Q: What does PW91 give for a neutral Mg-on-Si antisite in Mg2SnSiN4 [I-4] (32-atom cell, from the pure elements) (remark: doubtful: it includes the strain energy of another functional's geometry)?
A: The formation energy is 6.0 eV.

Q: What does r²SCAN give for a neutral Ir vacancy in Ru5Ir [R32] (24-atom cell, Ir-rich)?
A: The formation energy is 3.1 eV.

Task: estimate the GGA-PBEsol result for a neutral Co-on-Ta antisite defect (Co_Ta) in gamma′-TaCo3 (supercell of 32 atoms, under cobalt-rich conditions).
Answer: formation energy 1.2 eV

Task: estimate the LDA result for a neutral Ge vacancy in a sheet of GeIn2Te4 (28-atom cell, from the pure elements) (remark: doubtful: it includes the strain energy of another functional's geometry).
Answer: formation energy 1.0 eV